Computed values

half-Heusler YAuSn
functional: r²SCAN+rVV10
mass density: 9.06 g/cm^3
atomisation energy per atom: 4.84 eV atom⁻¹

RbYSe2 (space group R-3m)
functional: r²SCAN+rVV10
mass density: 4.57 g/cm^3
formation energy with respect to competing phases: -173 meV atom⁻¹
atomisation energy per atom: 4.69 eV atom⁻¹

Ag10CdSb (space group C2/m)
functional: r2SCAN
mass density: 9.89 g/cm^3
formation energy with respect to competing phases: 32 meV atom⁻¹
atomisation energy per atom: 2.68 eV atom⁻¹
density of states at the Fermi energy: 0.23 per eV per atom

LaPtZn (space group Pnma)
functional: r2SCAN
mass density: 10.31 g/cm^3
formation energy with respect to competing phases: -29 meV atom⁻¹
atomisation energy per atom: 4.67 eV atom⁻¹
density of states at the Fermi energy: 0.67 per eV per atom